DFT results

| Crystal | Symmetry | Method | Closest Pd–In contact distance [Å] | Closest Pd–Pt contact distance [Å] | Pd–Pd nearest-neighbor distance [Å] |
|---|---|---|---|---|---|
| monoclinic Pd8PtIn2 | C2/m, no. 12 | r²SCAN | 2.70 | 2.70 | 2.76 |